Calculated properties

BaNb4O6 [P4/mmm], (101) surface, ending in half a plane of BaNb over NbO2 by DFT (r2SCAN) => mean tensile surface stress (τ11 + τ22)/2 1.6 N/m